Calculated properties

Al(OH) insertion step at the H₃Si–SnH₃ bond; OrbMol (a learned potential, on PBE0 structures); insertion activation energy ΔE‡: 104.52 kJ mol⁻¹; net energy change from reactants to products: -11.95 kJ mol⁻¹
CHBr insertion step at the H₃C–SiH₃ bond; OrbMol (a learned potential, on PBE0 structures); insertion activation energy ΔE‡: 10.62 kJ mol⁻¹; net energy change from reactants to products: -361.42 kJ mol⁻¹; singlet-triplet energy difference of the attacking reactant: 20.29 kJ mol⁻¹
GeCl₂ insertion step at the H₃C–SiH₃ bond; ωB97M-V (PySCF, def2-TZVPD, basis: jun-cc-pV(T+d)Z); insertion activation energy ΔE‡: 175.80 kJ mol⁻¹; net energy change from reactants to products: -39.38 kJ mol⁻¹
Si(OH)₂ insertion step at the H₃Si–SiH₃ bond; CCSD(T) at the basis limit; insertion activation energy ΔE‡: 120.06 kJ mol⁻¹; net energy change from reactants to products: -103.71 kJ mol⁻¹; singlet-triplet energy difference of the attacking reactant: 283.15 kJ mol⁻¹
the insertion of Al(SH) into H3Si-SnH3; HSE06 (Psi4); insertion activation energy ΔE‡: 50.19 kJ mol⁻¹; net energy change from reactants to products: -112.77 kJ mol⁻¹; singlet-triplet energy difference of the attacking reactant: 209.19 kJ mol⁻¹
the insertion of CHCl into H3Si-GeH3; OrbMol (a learned potential, on PBE0 structures); insertion activation energy ΔE‡: 0.66 kJ mol⁻¹; net energy change from reactants to products: -361.97 kJ mol⁻¹; singlet-triplet energy difference of the attacking reactant: 23.38 kJ mol⁻¹
the insertion of AlBr into H3C-SiH3; CCSD(T) (Psi4, jul-cc-pV(D+d)Z); insertion activation energy ΔE‡: 199.48 kJ mol⁻¹; net energy change from reactants to products: -52.09 kJ mol⁻¹; singlet-triplet energy difference of the attacking reactant: 275.49 kJ mol⁻¹
SiF₂ insertion step at the H₃C–SnH₃ bond; MP2 (PySCF); insertion activation energy ΔE‡: 107.52 kJ mol⁻¹; net energy change from reactants to products: -179.38 kJ mol⁻¹; singlet-triplet energy difference of the attacking reactant: 289.51 kJ mol⁻¹